Calculated properties

1. neptunium nickel germanide (NpNi2Ge2) in P4/mmm, +1.5% uniaxial strain along [001]: LDA (remark: doubtful: the result may owe much to the strain of another method's geometry) mean density of states in a window of roughly ±0.4 eV centred on EF 1.872 states/eV per atom
2. VMo3SSe7 in Pm: optB88-vdW mean density of states in a window of roughly ±0.4 eV centred on EF 0.321 states/eV per atom
3. Ba3FeSn2O9 in P-3m1, at 5 GPa: AM05 mean density of states in a window of roughly ±0.4 eV centred on EF 0.178 states/eV per atom, spin polarization near the Fermi level -1.03 %, highest spin moment of any atom 3.145 μB
4. W2MnPtNi2 intermetallic in P4mm, +1.6% biaxial strain in the (100) plane: r²SCAN mean density of states in a window of roughly ±0.4 eV centred on EF 0.778 states/eV per atom, highest spin moment of any atom 3.492 μB
5. IrCo3Ni intermetallic in Imm2: PBEsol mean density of states in a window of roughly ±0.4 eV centred on EF 1.323 states/eV per atom, highest spin moment of any atom 1.617 μB
6. Ti3C2As in P63/mmc, -2% biaxial strain in the (10-10) plane: HSE06 mean density of states in a window of roughly ±0.4 eV centred on EF 0.313 states/eV per atom, strain energy per atom 9.266 meV per atom, avg. in-plane stress (+ = tension) -7.371 GPa
7. HfTi2PdNi3P4 in Pm, at 6 GPa: optB88-vdW mean density of states in a window of roughly ±0.4 eV centred on EF 0.371 states/eV per atom
8. Cd3Y4Fe2 intermetallic in P2/m, no spin: SCAN+rVV10 mean density of states in a window of roughly ±0.4 eV centred on EF 0.854 states/eV per atom
9. hafnium zirconium tin arsenide (HfZrSn2As2) in I-4m2: r²SCAN mean density of states in a window of roughly ±0.4 eV centred on EF 0.411 states/eV per atom, energy relative to the P4mm ordering -1.271 meV per atom
10. yttrium boride (YB6) in Pm-3m: r²SCAN mean density of states in a window of roughly ±0.4 eV centred on EF 0.121 states/eV per atom, Voigt–Reuss–Hill shear modulus 90.69 GPa, Young's modulus (Voigt–Reuss–Hill average) 232.8 GPa, elastic constant C11 479.6 GPa, elastic constant C12 29.09 GPa, elastic constant C13 28.80 GPa [expt.: Young's modulus = 383 GPa]
11. Ba4Sn2Bi5 intermetallic in P2/m: r²SCAN mean density of states in a window of roughly ±0.4 eV centred on EF 0.450 states/eV per atom
12. ZrV2WN2 in Pmma: r2SCAN+SOC mean density of states in a window of roughly ±0.4 eV centred on EF 0.481 states/eV per atom
13. Rh4Au2Ni5 intermetallic in P-1: PBEsol mean density of states in a window of roughly ±0.4 eV centred on EF 1.597 states/eV per atom, spin polarization near the Fermi level -18.89 %, highest spin moment of any atom 0.520 μB
14. Ti2Ir2SiGe in P21/m, at 8 GPa: r²SCAN mean density of states in a window of roughly ±0.4 eV centred on EF 0.605 states/eV per atom
15. CrPtNi6 in P4/mmm: PBEsol mean density of states in a window of roughly ±0.4 eV centred on EF 1.546 states/eV per atom, highest spin moment of any atom 1.280 μB
16. V11Fe in Immm: HSE06 mean density of states in a window of roughly ±0.4 eV centred on EF 1.049 states/eV per atom
17. Ir5Al7 in P3m1: mBEEF mean density of states in a window of roughly ±0.4 eV centred on EF 0.494 states/eV per atom
18. scandium palladium antimonide (ScPd2Sb) in Fm-3m: MN15-L mean density of states in a window of roughly ±0.4 eV centred on EF 0.279 states/eV per atom
19. ZrTaSn2S8 in P2/m, +2.4% biaxial strain in the (100) plane, other dimensions held: HSE06+D3(BJ) mean density of states in a window of roughly ±0.4 eV centred on EF 0.133 states/eV per atom
20. MgZrNi2 intermetallic in P4/mmm, P4/mmm order with 33% unlike pairs: r²SCAN mean density of states in a window of roughly ±0.4 eV centred on EF 0.653 states/eV per atom
21. barium iron oxide (Ba2FeO5) in I4mm, spins parallel: SCAN+rVV10 (remark: doubtful: the average over energy may be far from the value at the Fermi level itself, and can even change the other way) mean density of states in a window of roughly ±0.4 eV centred on EF 0.529 states/eV per atom
22. zinc mercury phosphide (ZnHg3P8) in C2/m: rev-vdW-DF2 mean density of states in a window of roughly ±0.4 eV centred on EF 0.186 states/eV per atom
23. L12 ScPd3 in Pm-3m: r2SCAN+SOC mean density of states in a window of roughly ±0.4 eV centred on EF 0.642 states/eV per atom
24. MgMn2Al5 in I4/mmm: PBEsol mean density of states in a window of roughly ±0.4 eV centred on EF 0.566 states/eV per atom, highest spin moment of any atom 2.094 μB, magnetocrystalline anisotropy energy (MAE, easy axis positive) 0.053 meV per atom, MAE density (easy axis if positive) 0.562 MJ/m³, orbital moment of the most magnetic element 0.020 μB